Simulation summary

## SnGeO4 in Cmmm
DFT (PBEsol) results
remark: doubtful: the result may owe much to the strain of another method's geometry
calculated smallest direct gap: 0.581 eV